First-principles data

With MACE-MPA-0 (machine-learned potential), we obtain for Fe2Pt3Ni2 (C2/m) a cell volume per atom of 13.5 Å³/atom. With DFT (LDA), we obtain for In4GeSb2Se (I-42m) a cell volume per atom of 30.7 Å³/atom. With DFT-HSE06, we obtain for Pb2MnWO6 (C2/m) (↑↑ spin arrangement) a calculated band gap Eg of 1.89 eV. Calculations on Hf3Co4Ge4 (Immm) with PET-OMat-S (machine-learned potential) yield a cell volume per atom of 14.8 Å³/atom. Calculations on Mn5Pd (Pmmm) with DFT-r2SCAN yield a calculated band gap Eg of 0.00 eV. Calculations on V2Sn3Se10 (P-3m1) (pressure: 2 GPa) with HSE06+D3(BJ) yield an average DOS within approximately ±0.4 eV of the Fermi level of 0.190 states/eV per atom, a spin polarization around the Fermi energy of 86.53 % and a maximum atom-resolved spin moment of 1.356 μB. With DFT-PBEsol, we obtain for ZrGe (P63/mmc) (input structure: wurtzite (B4)) an enthalpy of formation of -0.36 eV/atom. Calculations on ZrPt2Si2 (I4/mmm) with DFT-PBEsol yield a cell volume per atom of 15.8 Å³/atom. Calculations on PtNi6Au (P4/mmm) (-2.25% biaxial strain in the (001) plane) with DFT-PBEsol (remark: doubtful) yield a strain energy per atom of 11.13 meV atom⁻¹. Calculations on Ga2Al2B3As7 (R3m) (+1.5% biaxial strain parallel to (0001)) with PET-OMAD-S (machine-learned potential) yield a cell volume per atom of 19.1 Å³/atom. Calculations on Ti8Fe3Ag (P4/mmm) with PET-OMat-S (machine-learned potential) yield an enthalpy of formation of -0.21 eV/atom. With PET-OMAD-S (machine-learned potential), we obtain for Nb3Ru (Cmcm) (+3% biaxial strain in the (001) plane) a cell volume per atom of 16.8 Å³/atom. Calculations on C30H36Br2N2S4 (P-1) with TM yield a harmonic average of the effective mass of holes over crystal directions of 4.711 mₑ. Calculations on RbLuS2 (P63/mmc) with DFT-HSE06 yield a calculated minimum direct band gap of 4.225 eV. Calculations on Sc4PtCdAlGa (R3m) (on the lattice of Sc4PtZnAlGa) with DFT-PBEsol yield an average DOS within approximately ±0.2 eV of the Fermi level of 0.552 states/eV per atom. Calculations on HP2-SiS2 with DFT-PBEsol yield a conduction-band effective mass of 0.85 mₑ. With DFT-HSE06, we obtain for wolframite InTaO4 (P2/c) (+0.5% biaxial strain parallel to (001)) a longest center-to-vertex distance in the O coordination polyhedron of 2.136 Å and a relative change in the (001) interplanar spacing of -0.444 %. Calculations on InGa2AlSb4 (Aem2) with optPBE-vdW yield a reflectance R at λ = 589 nm of 42.84 %, a n at 589 nm of 3.624, an extinction coefficient k at 589 nm of 1.995, a n at 193 nm of 0.726 and an extinction coefficient k at 193 nm of 2.040. With PET-MAD-S 1.6+D3(BJ) (machine-learned potential), we obtain for Ca3AsBrCl2 (P4/mmm) (remark: without LO-TO splitting) a maximum zone-center phonon frequency (no LO-TO splitting) of 262 cm⁻¹. Calculations on CoNi2In3 (P-3m1) with DFT-PBEsol yield a magnetic moment per atom of 0.10 Bohr magnetons per atom. Calculations on CdSc2S4 (R-3m) with rev-vdW-DF2 (remark: doubtful) yield a harmonic average of the effective mass of holes over crystal directions of 0.955 mₑ. Calculations on TiNi4Au (F-43m) with OFR2 yield a cell volume per atom of 12.1 Å³/atom. With DFT-PBEsol, we obtain for Y6FeO12 (R-3) a reflectance R at λ = 589 nm of 18.93 %, a n at 589 nm of 2.183, an extinction coefficient k at 589 nm of 0.799, a n at 193 nm of 2.289 and an extinction coefficient k at 193 nm of 0.651. Calculations on Mn3Co3Ni2 (Immm) with DFT-PBEsol yield an isotropic aggregate VS of 2.988 km s⁻¹ and a Debye temperature from elastic constants of 450.0 K.